{"compound": "bixbyite In2O3", "system": "selenium replacing oxygen (Se_{O}), total magnetization (μB): 0 for q = +2, 1 for q = +1", "method": "HSE06 hybrid DFT", "remark": "one charge is never the lowest (negative U); from an extrapolated curve; such values missed their lab check", "relaxation energy (charge +1, from the geometry of charge +2) [eV]": 1.52, "Huang Rhys factor (charge +1, from the geometry of charge +2)": 66}
{"compound": "alpha-quartz SiO2", "space_group": "P3221", "system": "Mg on Si's site next to a vacancy of O, net spin 0 μB at charge 0 and 1 μB at charge -1, in a metastable form at charge -1", "method": "HSE06 hybrid DFT", "remark": "such values missed their lab check", "relaxation energy (charge 0, from the geometry of charge -1) [eV]": 2.93}
{"compound": "zinc oxide (ZnO)", "system": "ruthenium replacing zinc (Ru_{Zn}), spin state with total moment 0 μB for defect charge +2 and 1 μB for defect charge +1, metastable form of the defect at charge +1", "method": "r2SCAN meta-GGA", "remark": "a lower electronic state was found; such values missed their lab check", "relaxation energy (charge +2, from the geometry of charge +1) [eV]": 0.94, "Huang Rhys factor (charge +2, from the geometry of charge +1)": 28, "effective phonon energy (charge +2, along the +2/+1 configuration coordinate) [meV]": 30, "effective phonon energy (charge +1, along the +2/+1 configuration coordinate) [meV]": 28}
{"compound": "wurtzite GaN", "space_group": "P63mc", "system": "Li on Ga's site next to O on N's site, net spin 2 μB at charge +1 and 1 μB at charge 0", "method": "HISS", "remark": "such values missed their lab check", "relaxation energy (charge +1, from the geometry of charge 0) [eV]": 0.79, "Huang Rhys factor (charge +1, from the geometry of charge 0)": 19, "effective phonon energy (charge +1, along the +1/0 configuration coordinate) [meV]": 36, "relaxation energy (charge 0, from the geometry of charge +1) [eV]": 0.95, "Huang Rhys factor (charge 0, from the geometry of charge +1)": 19, "effective phonon energy (charge 0, along the +1/0 configuration coordinate) [meV]": 46}
{"compound": "C", "space_group": "Fd-3m", "system": "Al on C's site next to a vacancy of C, net spin 1 μB at charge -2 and 0 μB at charge -3", "method": "DD-r2SCAN", "remark": "an unsure charge correction; such values missed their lab check", "relaxation energy (charge -2, from the geometry of charge -3) [eV]": 0.06, "Huang Rhys factor (charge -2, from the geometry of charge -3)": 0.65, "effective phonon energy (charge -2, along the -2/-3 configuration coordinate) [meV]": 93, "relaxation energy (charge -3, from the geometry of charge -2) [eV]": 0.06, "Huang Rhys factor (charge -3, from the geometry of charge -2)": 0.65, "effective phonon energy (charge -3, along the -2/-3 configuration coordinate) [meV]": 94}
{"compound": "baddeleyite (ZrO2)", "system": "cadmium replacing zirconium (Cd_{Zr}), total magnetization (μB): 1 for q = -1, 0 for q = -2", "method": "HISS", "remark": "one charge is never the lowest (negative U); such values missed their lab check", "relaxation energy (charge -1, from the geometry of charge -2) [eV]": 1.24, "Huang Rhys factor (charge -1, from the geometry of charge -2)": 31, "effective phonon energy (charge -1, along the -1/-2 configuration coordinate) [meV]": 34, "relaxation energy (charge -2, from the geometry of charge -1) [eV]": 1.46, "Huang Rhys factor (charge -2, from the geometry of charge -1)": 35, "effective phonon energy (charge -2, along the -1/-2 configuration coordinate) [meV]": 37}
{"compound": "rhombohedral perovskite LaAlO3", "system": "lanthanum vacancy (V_{La}), total magnetization (μB): 1 for q = -2, 0 for q = -3", "method": "DD-r2SCAN", "remark": "from an extrapolated curve; such values missed their lab check", "relaxation energy (charge -2, from the geometry of charge -3) [eV]": 1.11, "Huang Rhys factor (charge -2, from the geometry of charge -3)": 39}
{"compound": "monoclinic HfO2", "space_group": "P2_1/c", "system": "barium–fluorine defect pair (Ba_{Hf}–F_{O}), O site, CN = 3 (Hf), d_avg = 2.08 Å, M = 1 μB (q = -2), 0 μB (q = -3)", "method": "DD-r2SCAN", "remark": "it has rearranged away from the named sites; one charge is never the lowest (negative U); such values missed their lab check", "relaxation energy (charge -2, from the geometry of charge -3) [eV]": 0.91, "Huang Rhys factor (charge -2, from the geometry of charge -3)": 25, "effective phonon energy (charge -2, along the -2/-3 configuration coordinate) [meV]": 29, "relaxation energy (charge -3, from the geometry of charge -2) [eV]": 0.82, "Huang Rhys factor (charge -3, from the geometry of charge -2)": 21, "effective phonon energy (charge -3, along the -2/-3 configuration coordinate) [meV]": 30}
{"compound": "beta-Si3N4", "space_group": "P63/m", "system": "B on Si's site next to C on Si's site, net spin 1 μB at charge 0 and 0 μB at charge -1, in a metastable form at charge 0", "method": "r2SCAN meta-GGA", "remark": "the pair isn't bound at some charges; from an extrapolated curve; such values missed their lab check", "relaxation energy (charge 0, from the geometry of charge -1) [eV]": 0.41, "Huang Rhys factor (charge 0, from the geometry of charge -1)": 6.0}
{"compound": "Si", "system": "aluminum–aluminum defect pair (Al_{Si}–Al_{Si}), total magnetization (μB): 0 for q = 0, 1 for q = -1", "method": "r2SCAN meta-GGA", "remark": "such values missed their lab check", "relaxation energy (charge 0, from the geometry of charge -1) [eV]": 0.11, "Huang Rhys factor (charge 0, from the geometry of charge -1)": 4.5, "effective phonon energy (charge 0, along the 0/-1 configuration coordinate) [meV]": 25, "relaxation energy (charge -1, from the geometry of charge 0) [eV]": 0.17, "Huang Rhys factor (charge -1, from the geometry of charge 0)": 5.0, "effective phonon energy (charge -1, along the 0/-1 configuration coordinate) [meV]": 33}
{"compound": "cubic Y2O3", "space_group": "Ia-3", "system": "Bi on Y's site, on the Y site with 6 O neighbours at a mean 2.28 Å, net spin 1 μB at charge +1 and 0 μB at charge 0", "method": "HISS", "remark": "one charge is never the lowest (negative U); such values missed their lab check", "relaxation energy (charge +1, from the geometry of charge 0) [eV]": 1.10, "Huang Rhys factor (charge +1, from the geometry of charge 0)": 19, "effective phonon energy (charge +1, along the +1/0 configuration coordinate) [meV]": 55, "relaxation energy (charge 0, from the geometry of charge +1) [eV]": 1.22, "Huang Rhys factor (charge 0, from the geometry of charge +1)": 21, "effective phonon energy (charge 0, along the +1/0 configuration coordinate) [meV]": 54}
{"compound": "Ge", "system": "vacancy–lithium defect pair (V_{Ge}–Li_{i}), total magnetization (μB): 1 for q = -2, 0 for q = -3", "method": "HSE06 hybrid DFT", "remark": "from an extrapolated curve; such values missed their lab check", "relaxation energy (charge -2, from the geometry of charge -3) [eV]": 0.08, "Huang Rhys factor (charge -2, from the geometry of charge -3)": 7.4}
{"compound": "β-Ga2O3", "system": "tin–vacancy defect pair (Sn_{Ga}–V_{O}), on an Ga site with 6 O neighbours (mean 2.00 Å) and an O site with 4 Ga neighbours (mean 2.01 Å), total moment 1 μB at q = +2 and 0 μB at q = +1, metastable geometry at q = +2 and +1", "method": "DD-r2SCAN", "remark": "one charge is never the lowest (negative U); the pair isn't bound at some charges; such values missed their lab check", "relaxation energy (charge +2, from the geometry of charge +1) [eV]": 1.39, "Huang Rhys factor (charge +2, from the geometry of charge +1)": 50, "effective phonon energy (charge +2, along the +2/+1 configuration coordinate) [meV]": 24, "relaxation energy (charge +1, from the geometry of charge +2) [eV]": 1.25, "Huang Rhys factor (charge +1, from the geometry of charge +2)": 46, "effective phonon energy (charge +1, along the +2/+1 configuration coordinate) [meV]": 23}
{"compound": "gallium phosphide (GaP)", "system": "titanium replacing gallium (Ti_{Ga}), total magnetization (μB): 0 for q = +1, 1 for q = 0", "method": "r2SCAN meta-GGA", "remark": "such values missed their lab check", "relaxation energy (charge +1, from the geometry of charge 0) [eV]": 0.12, "Huang Rhys factor (charge +1, from the geometry of charge 0)": 4.1, "effective phonon energy (charge +1, along the +1/0 configuration coordinate) [meV]": 26, "relaxation energy (charge 0, from the geometry of charge +1) [eV]": 0.12, "Huang Rhys factor (charge 0, from the geometry of charge +1)": 4.0, "effective phonon energy (charge 0, along the +1/0 configuration coordinate) [meV]": 26}
{"compound": "InGaZnO4", "space_group": "P2/m", "system": "W on In's site next to Zn on Ga's site, with its cations ordered, on the In site with 6 O neighbours at a mean 2.19 Å, net spin 0 μB at charge +2 and 1 μB at charge +1", "method": "HSE06 hybrid DFT", "remark": "such values missed their lab check", "relaxation energy (charge +2, from the geometry of charge +1) [eV]": 1.09, "Huang Rhys factor (charge +2, from the geometry of charge +1)": 51, "effective phonon energy (charge +2, along the +2/+1 configuration coordinate) [meV]": 18, "effective phonon energy (charge +1, along the +2/+1 configuration coordinate) [meV]": 17, "emission width at 0 K (hole capture at charge +1) [eV]": 0.36}
{"compound": "sinoite (Si2N2O)", "system": "antimony replacing silicon (Sb_{Si}), spin state with total moment 1 μB for defect charge -2 and 0 μB for defect charge -3, metastable form of the defect at charge -2", "method": "r2SCAN meta-GGA", "remark": "one charge is never the lowest (negative U); the same atoms are lower as another defect; such values missed their lab check", "relaxation energy (charge -2, from the geometry of charge -3) [eV]": 1.19, "Huang Rhys factor (charge -2, from the geometry of charge -3)": 31, "effective phonon energy (charge -2, along the -2/-3 configuration coordinate) [meV]": 33, "relaxation energy (charge -3, from the geometry of charge -2) [eV]": 1.24, "Huang Rhys factor (charge -3, from the geometry of charge -2)": 35, "effective phonon energy (charge -3, along the -2/-3 configuration coordinate) [meV]": 30}
{"compound": "gallium arsenide (GaAs)", "system": "rhodium replacing gallium (Rh_{Ga}), total magnetization (μB): 2 for q = 0, 3 for q = -1", "method": "r2SCAN meta-GGA", "remark": "the spin is unsure; such values missed their lab check", "relaxation energy (charge 0, from the geometry of charge -1) [eV]": 0.11, "Huang Rhys factor (charge 0, from the geometry of charge -1)": 7.7, "effective phonon energy (charge 0, along the 0/-1 configuration coordinate) [meV]": 13, "relaxation energy (charge -1, from the geometry of charge 0) [eV]": 0.12, "Huang Rhys factor (charge -1, from the geometry of charge 0)": 8.1, "effective phonon energy (charge -1, along the 0/-1 configuration coordinate) [meV]": 14}
{"compound": "gallium antimonide (GaSb)", "system": "antisite gallium on the antimony sublattice (Ga_{Sb}), total magnetization (μB): 0 for q = 0, 1 for q = -1", "method": "HSE06 hybrid DFT", "remark": "the spin is unsure; depends on the cell's size; such values missed their lab check", "relaxation energy (charge 0, from the geometry of charge -1) [eV]": 0.02, "Huang Rhys factor (charge 0, from the geometry of charge -1)": 1.7, "effective phonon energy (charge 0, along the 0/-1 configuration coordinate) [meV]": 11, "relaxation energy (charge -1, from the geometry of charge 0) [eV]": 0.03, "Huang Rhys factor (charge -1, from the geometry of charge 0)": 2.1, "effective phonon energy (charge -1, along the 0/-1 configuration coordinate) [meV]": 11}
{"compound": "hafnium zirconium oxide (HfZrO4)", "space_group": "Pc", "system": "tantalum–hydrogen defect pair (Ta_{Hf}–H_{i}), total magnetization (μB): 0 for q = +2, 1 for q = +1", "method": "DD-r2SCAN", "remark": "one charge is never the lowest (negative U); the pair isn't bound at some charges; such values missed their lab check", "relaxation energy (charge +2, from the geometry of charge +1) [eV]": 1.00, "Huang Rhys factor (charge +2, from the geometry of charge +1)": 18, "effective phonon energy (charge +2, along the +2/+1 configuration coordinate) [meV]": 47, "relaxation energy (charge +1, from the geometry of charge +2) [eV]": 0.93, "Huang Rhys factor (charge +1, from the geometry of charge +2)": 18, "effective phonon energy (charge +1, along the +2/+1 configuration coordinate) [meV]": 45}
{"compound": "4H-SiC", "system": "germanium–magnesium defect pair (Ge_{Si}–Mg_{Si}), first defect on the hexagonal (h) and second on the cubic (k) Si site, net magnetic moment 2 μB when the charge is 0 and 1 μB when it is -1", "method": "DD-r2SCAN", "remark": "the pair isn't bound at some charges; such values missed their lab check", "relaxation energy (charge 0, from the geometry of charge -1) [eV]": 0.31, "Huang Rhys factor (charge 0, from the geometry of charge -1)": 4.4, "effective phonon energy (charge 0, along the 0/-1 configuration coordinate) [meV]": 61, "relaxation energy (charge -1, from the geometry of charge 0) [eV]": 0.36, "Huang Rhys factor (charge -1, from the geometry of charge 0)": 4.7, "effective phonon energy (charge -1, along the 0/-1 configuration coordinate) [meV]": 67}
{"compound": "alpha-Al2O3", "space_group": "R-3c", "system": "Te on O's site, net spin 0 μB at charge 0 and 1 μB at charge -1", "method": "DD-r2SCAN", "remark": "one charge is never the lowest (negative U); from an extrapolated curve; such values missed their lab check", "relaxation energy (charge -1, from the geometry of charge 0) [eV]": 3.49}
{"compound": "ZnTe", "space_group": "F-43m", "system": "Ni on Zn's site, net spin 2 μB at charge 0 and 1 μB at charge -1", "method": "DD-r2SCAN", "remark": "such values missed their lab check", "relaxation energy (charge 0, from the geometry of charge -1) [eV]": 0.17, "Huang Rhys factor (charge 0, from the geometry of charge -1)": 13, "effective phonon energy (charge 0, along the 0/-1 configuration coordinate) [meV]": 12, "relaxation energy (charge -1, from the geometry of charge 0) [eV]": 0.16, "Huang Rhys factor (charge -1, from the geometry of charge 0)": 12, "effective phonon energy (charge -1, along the 0/-1 configuration coordinate) [meV]": 12}
{"compound": "hafnon (HfSiO4)", "system": "lanthanum replacing hafnium (La_{Hf}), total magnetization (μB): 1 for q = 0, 0 for q = -1", "method": "r2SCAN meta-GGA", "remark": "less sure for a partly filled level; from an extrapolated curve; such values missed their lab check", "relaxation energy (charge 0, from the geometry of charge -1) [eV]": 0.35, "Huang Rhys factor (charge 0, from the geometry of charge -1)": 4.5}
{"compound": "rutile SnO2", "space_group": "P42/mnm", "system": "S on O's site, net spin 0 μB at charge +2 and 1 μB at charge +1, in a metastable form at charge +2", "method": "r2SCAN meta-GGA", "remark": "one charge is never the lowest (negative U); from an extrapolated curve; such values missed their lab check", "relaxation energy (charge +2, from the geometry of charge +1) [eV]": 3.53, "relaxation energy (charge +1, from the geometry of charge +2) [eV]": 2.72}
{"compound": "cubic CaF2", "system": "oxygen replacing fluorine (O_{F}), total magnetization (μB): 0 for q = +1, 1 for q = 0", "method": "HISS", "remark": "a lower electronic state was found; such values missed their lab check", "relaxation energy (charge +1, from the geometry of charge 0) [eV]": 3.74, "relaxation energy (charge 0, from the geometry of charge +1) [eV]": 6.23}
{"compound": "wurtzite BeO", "space_group": "P6_3mc", "system": "lithium replacing beryllium (Li_{Be}), total magnetization (μB): 1 for q = 0, 0 for q = -1", "method": "r2SCAN meta-GGA", "remark": "from an extrapolated curve; such values missed their lab check", "relaxation energy (charge 0, from the geometry of charge -1) [eV]": 0.52, "Huang Rhys factor (charge 0, from the geometry of charge -1)": 5.4}
{"compound": "rutile GeO2", "system": "nickel replacing germanium (Ni_{Ge}), total magnetization (μB): 0 for q = 0, 1 for q = -1", "method": "HSE06 hybrid DFT", "remark": "such values missed their lab check", "relaxation energy (charge 0, from the geometry of charge -1) [eV]": 0.94, "Huang Rhys factor (charge 0, from the geometry of charge -1)": 14, "effective phonon energy (charge 0, along the 0/-1 configuration coordinate) [meV]": 61, "relaxation energy (charge -1, from the geometry of charge 0) [eV]": 1.00, "Huang Rhys factor (charge -1, from the geometry of charge 0)": 14, "effective phonon energy (charge -1, along the 0/-1 configuration coordinate) [meV]": 62}
{"compound": "rhombohedral MoS2", "system": "chlorine replacing sulfur (Cl_{S}), at the 3a Wyckoff position with 3 Mo nearest neighbours, average distance 2.40 Å", "method": "DD-RSH-CAM", "remark": "unreliable, as a larger cell changes the relaxation energy greatly; this method missed its lab check on levels", "relaxation energy (hole capture at charge 0) [eV]": 0.19}
{"compound": "wurtzite AlN", "space_group": "P63mc", "system": "Ti on Al's site next to interstitial H, net spin 0 μB at charge +2 and 1 μB at charge +1, in a metastable form at charge +2", "method": "HSE06 hybrid DFT", "remark": "one charge is never the lowest (negative U); the pair isn't bound at some charges; such values missed their lab check", "relaxation energy (charge +2, from the geometry of charge +1) [eV]": 0.90, "Huang Rhys factor (charge +2, from the geometry of charge +1)": 12, "effective phonon energy (charge +2, along the +2/+1 configuration coordinate) [meV]": 66, "relaxation energy (charge +1, from the geometry of charge +2) [eV]": 0.91, "Huang Rhys factor (charge +1, from the geometry of charge +2)": 14, "effective phonon energy (charge +1, along the +2/+1 configuration coordinate) [meV]": 61}
{"compound": "Al8SbAs7", "space_group": "F-43m", "system": "boron replacing antimony (B_{Sb}), alloy with ordered site occupancies", "method": "r2SCAN with HSE06 band edges", "remark": "unreliable, as a larger cell changes the relaxation energy greatly", "relaxation energy (electron capture at charge -1) [eV]": 0.15, "mean phonon energy (electron capture at charge -1) [meV]": 44}
{"compound": "rutile TiO2", "space_group": "P4_2/mnm", "system": "iridium replacing titanium (Ir_{Ti}), total magnetization (μB): 0 for q = -1, 1 for q = -2", "method": "HSE06 hybrid DFT", "remark": "depends on the cell's size; from an extrapolated curve; such values missed their lab check", "relaxation energy (charge -2, from the geometry of charge -1) [eV]": 0.81, "Huang Rhys factor (charge -2, from the geometry of charge -1)": 27}
{"compound": "rhombohedral Bi2Te3", "space_group": "R-3m", "system": "Sn on Te's site, on the 6c site with 3 Bi + 2 Te neighbours at a mean 3.36 Å", "method": "HSE06 hybrid DFT", "remark": "a charge may not be stable; unreliable, as a larger cell changes the relaxation energy greatly; this method missed its lab check on levels", "relaxation energy (hole capture at charge -1) [eV]": 0.42, "mean phonon energy (hole capture at charge -1) [meV]": 6}